* zinc blende ZnS in F-43m, No. 216, Na(Zn)–Al(Zn) center, charge 0, Cs symmetry, local vibrational mode: the highest of 5 found about its light atoms, mainly a stretch of S-Al: r2SCAN (remark: the defect has a further local mode, which wasn't calculated) mode kinetic energy fraction on the defect Al 0.59, fraction of the mode's kinetic energy on one S atom 2.22 Å from the defect Al atom 0.35, angle between ⟨111⟩ and the displacement of the defect Al atom 7 °
* cubic diamond (carbon), H(i)–Sn(C) center, charge +1, nearly C3v symmetry, local vibrational mode: the 2nd highest of 2, a bend or wag of H across its bond to C, 2-fold degenerate: r2SCAN mode kinetic energy fraction on the defect H 0.59, mode kinetic energy fraction on the top contributor of 5 nearby C atoms 0.06, mode KE fraction on one C (1.03 Å from defect H) 0.06, normalized kinetic energy distribution (KED) weight of the C atom contributing 2nd most to the mode out of 5 nearby 0.05, fraction of the mode's kinetic energy on a nearby C atom (3rd largest contribution among 5 such atoms) 0.05, normalized kinetic energy distribution (KED) weight of the C atom contributing 4th most to the mode out of 5 nearby 0.04
* ordered Hf0.5Zr0.5O2 in Pc, No. 7, H(i)–Ti(Hf) center, polar orthorhombic phase, Hf and Zr in alternate (001) planes, charge -3, C1 symmetry, local vibrational mode: the 3rd highest of 3: r2SCAN mode kinetic energy fraction on the defect H 0.90, fraction of the mode's kinetic energy on one O atom 2.18 Å from the defect H atom 0.04, fraction of the mode's kinetic energy on one O atom 2.30 Å from the defect H atom 0.02
* 2H-tungsten(IV) sulfide in P63/mmc, No. 194, C(S)–C(S) center, 2H polytype, at the measured lattice, charge -1, D3h symmetry, local vibrational mode: the 4th highest of 5, shared by the defect's C and C: r2SCAN proportion of the vibrational mode's kinetic energy carried by one atom of the defect's carbon pair 0.43, fraction of the mode's kinetic energy on the other of the two defect C atoms 0.43, mode KE fraction on one W at 2.03 Å from defect C (max. of 3 values) 0.03, mode KE fraction on one W at 2.03 Å from defect C (2nd highest of 3 values) 0.03, kinetic energy fraction of the mode localised on the 3rd largest contributor of the 3 W neighbours at 2.03 Å from the defect C 0.03, angle of the mode eigenvector to the crystallographic c axis at one of the defect's two carbon atoms 0 °
* ferroelectric orthorhombic hafnium(IV) oxide, O(i)–O(i) center, charge -4, at a 3-fold site of O, C1 symmetry, local vibrational mode: the only one found about its light atoms: r2SCAN (remark: may lie within the host's longitudinal optical band) kinetic energy distribution (KED) fraction for one oxygen atom in the vicinity of the defect 0.25, fractional contribution to the mode's kinetic energy from the defect oxygen atom whose nearest hafnium neighbour is further away 0.20, squared amplitude of the normalized mass-weighted eigenvector on one O atom at a distance of 2.33 Å from the defect O 0.16, squared amplitude of the normalized mass-weighted eigenvector on one O atom at a distance of 2.52 Å from the defect O 0.04, squared amplitude of the normalized mass-weighted eigenvector on one O atom at a distance of 2.55 Å from the defect O 0.04, mode kinetic energy fraction on the defect O with the shorter nearest-neighbor O–Hf distance 0.03
* wurtzite zinc monoxide, S(O)–N(O) center, charge -1, C1 symmetry, local vibrational mode: the 3rd highest of 4: r2SCAN mode kinetic energy fraction on the defect N 0.81, mode KE fraction on one Zn (1.91 Å from defect N) 0.04, mode KE fraction on one Zn (1.90 Å from defect N) 0.02, inclination to the c axis of the motion of the nitrogen atom in the defect 23 °
* 4H-carborundum in P63mc, No. 186, S(C)–Mg(Si) center, 4H polytype, charge 0, C3v symmetry, local vibrational mode: the 3rd highest of 3, mostly of atoms other than the defect's Mg, in a phonon gap: r2SCAN mode KE fraction on one C at 2.02 Å from defect Mg (max. of 3 values) 0.19, mode KE fraction on one C at 2.02 Å from defect Mg (2nd highest of 3 values) 0.18, kinetic energy fraction of the mode localised on the 3rd largest contributor of the 3 C neighbours at 2.02 Å from the defect Mg 0.18, mode KE fraction on one C (2.60 Å from defect Mg) 0.16, kinetic energy distribution (KED) fraction for one silicon atom in the vicinity of the defect 0.02
* wurtzite AlN in P63mc, Ti on Al's site next to interstitial H, charge -1, Cs symmetry, local vibrational mode: the 2nd highest of 3: r2SCAN mode kinetic energy fraction on the defect H 0.97, inclination to the c axis of the motion of the hydrogen atom in the defect 90 °
* diamond-cubic germanium in Fd-3m, No. 227, O(Ge), at the measured lattice, charge -1, C2v symmetry, local vibrational mode: the 2nd highest of 2: r2SCAN mode kinetic energy fraction on the defect O 0.35, fraction of the mode's kinetic energy on a Ge atom 1.83 Å from the defect's O atom (larger fraction of 2 such atoms) 0.30, kinetic energy fraction of the mode localized on the smaller contributor of the 2 Ge neighbors at 1.83 Å from the defect O 0.30, angle between ⟨100⟩ and the displacement of the defect O atom 2 °
* beta-Si3N4 in P63/m, Mg on Si's site next to Si on N's site, charge -1, C1 symmetry, local vibrational mode: the highest of 6, mostly of atoms other than the defect's Mg: r2SCAN (remark: the structure may be metastable in r2SCAN) fraction of the mode's kinetic energy on one N atom 1.94 Å from the defect Mg atom 0.73, mode kinetic energy fraction on the larger contributor of 2 nearby Si atoms 0.09, fractional contribution of a nearby silicon atom to the kinetic energy of the mode (lesser of 2 such contributions) 0.07, fraction of the mode's kinetic energy on one N atom 1.92 Å from the defect Mg atom 0.05
* zinc blende Si0.5Ge0.5 in F-43m, No. 216, V(Si)–B(Ge) center, an ordered alloy, charge -1, C3v symmetry, local vibrational mode: the highest of 3, 2-fold degenerate: r2SCAN (remark: the ground state's spin is unsure; another spin is lower in r2SCAN) mode kinetic energy fraction on the defect B 0.80, mode KE fraction on one Si at 2.03 Å from defect B (max. of 3 values) 0.07, mode KE fraction on one Si at 2.03 Å from defect B (2nd highest of 3 values) 0.07, kinetic energy fraction of the mode localised on the 3rd largest contributor of the 3 Si neighbours at 2.03 Å from the defect B 0.07
* cubic yttrium sesquioxide in Ia-3, No. 206, V(Y)–N(O) center, charge +1, C1 symmetry, local vibrational mode: the 2nd highest of 3 found about its light atoms, an asymmetric O-N-O stretch: r2SCAN (remark: the defect has a further local mode, which wasn't calculated) mode kinetic energy fraction on the defect N 0.58, fraction of the mode's kinetic energy on one O atom 1.38 Å from the defect N atom 0.20, fraction of the mode's kinetic energy on one O atom 1.36 Å from the defect N atom 0.17, angle between ⟨110⟩ and the displacement of the defect N atom 2 °
* zinc blende aluminium arsenide in F-43m, No. 216, H(i)–Be(Al) center, charge 0, C3v symmetry, local vibrational mode: the 2nd highest of 5, 2-fold degenerate: r2SCAN mode kinetic energy fraction on the defect Be 0.87, mode kinetic energy fraction on the defect H 0.04
* baddeleyite (zirconium(IV) oxide), Si(Zr)–Ge(Zr) center, charge -2, C1 symmetry, local vibrational mode: the 2nd highest of 3: r2SCAN (remark: the structure may be metastable in r2SCAN) mode kinetic energy fraction on the defect Si 0.32, fraction of the mode's kinetic energy on one O atom 1.64 Å from the defect Si atom 0.32, fraction of the mode's kinetic energy on one O atom 1.63 Å from the defect Si atom 0.26, fraction of the mode's kinetic energy on one O atom 1.68 Å from the defect Si atom 0.04
* zinc-blende GaAs in F-43m, N on As's site next to Sn on Ga's site, charge 0, C3v symmetry, local vibrational mode: the highest of 2, 2-fold degenerate: r2SCAN mode kinetic energy fraction on the defect N 0.92, mode KE fraction on one Ga at 2.03 Å from defect N (max. of 3 values) 0.02, mode KE fraction on one Ga at 2.03 Å from defect N (2nd highest of 3 values) 0.02, kinetic energy fraction of the mode localised on the 3rd largest contributor of the 3 Ga neighbours at 2.03 Å from the defect N 0.02
* hexagonal gallium mononitride, B(Ga)–B(Ga) center, charge +1, C1 symmetry, local vibrational mode: the 12th highest of 13 found about its light atoms, in a phonon gap: r2SCAN (remark: further local modes may be missing) fraction of the mode's kinetic energy on one N atom 1.53 Å from the defect B atom 0.24, mode kinetic energy fraction on the defect B with the shorter nearest-neighbor B–N distance 0.20, fraction of the mode's kinetic energy on an N atom 1.52 Å from the defect's B (larger fraction of 2 such atoms) 0.18, KE(N)/KE(mode) for N at 1.52 Å from defect B (lower ratio of 2 such atoms) 0.17